With LAK, we obtain for a substitutional bismuth impurity at the silicon site (site 1 of 3) in HP2-silicon disulfide [P21/c, no. 14] (1 in 12) (remark: doubtful) a net magnetic moment of the simulation cell (spin only) of 0.333 Bohr magnetons and a highest spin moment of any atom of 0.086 Bohr magnetons.

With r2SCAN+D3(BJ)-ATM, we obtain for Y substituting for Ca in cubic CaSiO3 perovskite [Pm-3m] (12.5% Y) (remark: doubtful) a net magnetic moment of the simulation cell (spin only) of 0.111 Bohr magnetons and a highest spin moment of any atom of 0.025 Bohr magnetons.

Calculations on a substitutional manganese impurity at the iridium site in rhombohedral IrSr4O6 [R-3c, no. 167] (1 in 4) with PBEsol yield a net magnetic moment of the simulation cell (spin only) of 6 Bohr magnetons and a highest spin moment of any atom of 2.513 Bohr magnetons.

Calculations on a substitutional antimony impurity at the titanium site in tetragonal TiZrBa2O6 [P4mm, no. 99] (1 in 4) with PBEsol (remark: doubtful) yield a net magnetic moment of the simulation cell (spin only) of 0.355 Bohr magnetons and a highest spin moment of any atom of 0.133 Bohr magnetons.

With PBEsol, we obtain for a neutral indium vacancy defect (next to 4 P) in monoclinic Al3In2P2Sb3 [Cm, no. 8] (30-atom cell) (remark: doubtful: the moment doesn't fit the electron count, so bands are partly filled on this k-mesh) a net magnetic moment of the simulation cell (spin only) of 0.556 Bohr magnetons and a highest spin moment of any atom of 0.083 Bohr magnetons.

Calculations on a substitutional vanadium impurity at the gallium site in delafossite copper gallium oxide [R-3m, no. 166] (14.3% V) with PBEsol yield a net magnetic moment of the simulation cell (spin only) of 2 Bohr magnetons and a highest spin moment of any atom of 1.812 Bohr magnetons.

With PBEsol, we obtain for a substitutional lead impurity at the silver site (site 2 of 2) in orthorhombic NbAg3Se2Te2 [Cmm2, no. 35] (1 in 12) (remark: doubtful: the moment doesn't fit the electron count, so bands are partly filled on this k-mesh) a net magnetic moment of the simulation cell (spin only) of 0.539 Bohr magnetons and a highest spin moment of any atom of 0.080 Bohr magnetons.

With LAK, we obtain for a substitutional germanium impurity at the boron site in orthorhombic Li2B2S5 [Cmcm, no. 63] (1 in 8) a net magnetic moment of the simulation cell (spin only) of 1 Bohr magnetons and a highest spin moment of any atom of 0.288 Bohr magnetons.

With PBEsol, we obtain for a neutral fluorine vacancy defect (2-fold site) in tetragonal MgRa2F6 [I4/mmm, no. 139] (45-atom cell) a net magnetic moment of the simulation cell (spin only) of 1 Bohr magnetons and a highest spin moment of any atom of 0.019 Bohr magnetons.

Calculations on a substitutional zinc impurity at the tantalum site in tetragonal nickel tantalate [P42/mnm, no. 136] (1 in 8) with r2SCAN yield a net magnetic moment of the simulation cell (spin only) of 5.002 Bohr magnetons and a highest spin moment of any atom of 1.515 Bohr magnetons.

Calculations on a substitutional iridium impurity at the palladium site in monoclinic PdCs2Sb2 [C2/c, no. 15] (1 in 6) with LDA yield a net magnetic moment of the simulation cell (spin only) of 0.993 Bohr magnetons and a highest spin moment of any atom of 0.473 Bohr magnetons.

With r2SCAN, we obtain for a neutral indium vacancy defect (site 1 of 5) in rhombohedral Ga2In5P6As [R3m, no. 160] (42-atom cell) (remark: doubtful: the moment doesn't fit the electron count, so bands are partly filled on this k-mesh) a net magnetic moment of the simulation cell (spin only) of 1.666 Bohr magnetons and a highest spin moment of any atom of 0.249 Bohr magnetons.

With r2SCAN+rVV10, we obtain for neutral antisite ruthenium on the nickel sublattice (next to 11 Ni and 1 Ru) in tetragonal Ni8Ru [I4/mmm, no. 139] (27-atom cell) (remark: doubtful) a net magnetic moment of the simulation cell (spin only) of 22.95 Bohr magnetons.

Calculations on a substitutional tellurium impurity at the calcium site in scheelite-type calcium molybdate (1 in 8) with PBEsol (remark: doubtful: the cell isn't fully relaxed) yield a net magnetic moment of the simulation cell (spin only) of 2 Bohr magnetons and a highest spin moment of any atom of 0.336 Bohr magnetons.

Calculations on a substitutional carbon impurity at the nitrogen site (next to 4 Al and 2 Ga) in monoclinic Al5Ga2N7 [C2/m, no. 12] (1 in 21) with r2SCAN+D3(BJ)-ATM (remark: doubtful: the cell isn't fully relaxed) yield a net magnetic moment of the simulation cell (spin only) of 1 Bohr magnetons and a highest spin moment of any atom of 0.347 Bohr magnetons.

With PBEsol, we obtain for a substitutional vanadium impurity at the chromium site in monoclinic silver bichromate [C2/m, no. 12] (1 in 6) (remark: doubtful) a net magnetic moment of the simulation cell (spin only) of 0.235 Bohr magnetons and a highest spin moment of any atom of 0.031 Bohr magnetons.

With PBEsol, we obtain for a substitutional sulfur impurity at the chlorine site (site 2 of 2) in rhombohedral In2YRbCl6 [R3, no. 146] (1 in 24) a net magnetic moment of the simulation cell (spin only) of 1 Bohr magnetons and a highest spin moment of any atom of 0.247 Bohr magnetons.

With r2SCAN+D3(BJ), we obtain for a substitutional phosphorus impurity at the oxygen site (site 2 of 3) in orthorhombic Al2BiLaO6 [Imm2, no. 44] (4.17% P) a net magnetic moment of the simulation cell (spin only) of 1 Bohr magnetons and a highest spin moment of any atom of 0.258 Bohr magnetons.

With r2SCAN+D3(BJ), we obtain for Si substituting for P in PH4I [P4/nmm] (1 in 8) a net magnetic moment of the simulation cell (spin only) of 0.974 Bohr magnetons and a highest spin moment of any atom of 0.082 Bohr magnetons.

With TM, we obtain for monoclinic Ga10Mg2B3N3P12 [Cm, no. 8] (far pair) (remark: doubtful) a net magnetic moment of the simulation cell (spin only) of 0.474 Bohr magnetons and a highest spin moment of any atom of 0.040 Bohr magnetons.

Calculations on Au substituting for Mg in MgCdS2 [P-4m2] (1 in 8) with OFR2 yield a net magnetic moment of the simulation cell (spin only) of 1 Bohr magnetons and a highest spin moment of any atom of 0.284 Bohr magnetons.

With OFR2, we obtain for a substitutional niobium atom in cubic nickel [Fm-3m, no. 225] (1 in 27) (remark: doubtful) a net magnetic moment of the simulation cell (spin only) of 12.97 Bohr magnetons.

Calculations on Re substituting for Mn in B2 MnPd [Pm-3m] (1 in 16) with PBEsol (remark: doubtful) yield a net magnetic moment of the simulation cell (spin only) of 1.35 Bohr magnetons.

With r2SCAN, we obtain for neutral antisite titanium on the sodium sublattice in monoclinic sodium hexatitanate [C2/m, no. 12] (42-atom cell) (remark: doubtful) a net magnetic moment of the simulation cell (spin only) of 3 Bohr magnetons.

Calculations on a neutral H interstitial in RbEuAsS3 [P21/c] (24-atom cell) with TASK yield a net magnetic moment of the simulation cell (spin only) of 27 Bohr magnetons and a highest spin moment of any atom of 6.448 Bohr magnetons.

With r2SCAN-L, we obtain for neutral hydrogen at an interstitial site in rhombohedral RaB2PbO6 [R-3, no. 148] (40-atom cell) a net magnetic moment of the simulation cell (spin only) of 1 Bohr magnetons and a highest spin moment of any atom of 0.351 Bohr magnetons.

With r2SCAN, we obtain for V substituting for Sc in 2H-ScCuO2 [P63/mmc] (1 in 8) a net magnetic moment of the simulation cell (spin only) of 2 Bohr magnetons.

Calculations on a neutral fluorine vacancy defect in trigonal MnCaF6 [P312, no. 149] (24-atom cell) with BEEF-vdW yield a net magnetic moment of the simulation cell (spin only) of 10 Bohr magnetons and a highest spin moment of any atom of 3.608 Bohr magnetons.

With LDA, we obtain for a neutral nitrogen vacancy defect in tetragonal NiCsC2N2Br [I4/mmm, no. 139] (28-atom cell) a net magnetic moment of the simulation cell (spin only) of 3 Bohr magnetons and a highest spin moment of any atom of 1.333 Bohr magnetons.

Calculations on a substitutional sulfur impurity at the chlorine site in a sheet of CoO8Cl2 (1 in 6) with r2SCAN yield a net magnetic moment of the simulation cell (spin only) of 10 Bohr magnetons and a highest spin moment of any atom of 2.758 Bohr magnetons.

Calculations on a neutral Ni vacancy in Pt4Ni [I4/m] (30-atom cell) with HSE06 yield a net magnetic moment of the simulation cell (spin only) of 16.61 Bohr magnetons and a highest spin moment of any atom of 1.415 Bohr magnetons.

With r2SCAN, we obtain for a neutral aluminum vacancy defect (site 2 of 5) in tetragonal Al5PtCo2Ru2 [P4mm, no. 99] (40-atom cell) (remark: doubtful) a net magnetic moment of the simulation cell (spin only) of 2.841 Bohr magnetons.